First-principles data

## Pt₅ZnAl₂ (Cmmm, #65), neutral Zn vacancy, supercell size: 32 atoms
HSE03 results
density of states within about 0.4 eV of the Fermi energy: 0.275 states/eV per atom